Calculated properties

Formula; Space group; Functional; CIELAB lightness; CIELAB a* (+ red, − green); Color parameter b*; Chroma C*
BeIr₂Ti; Fm3̄m; r2SCAN; 80; -2; 8; 8
Y8Sb3PTe4; R-3m; r2SCAN+rVV10; 61; -4; -4; 5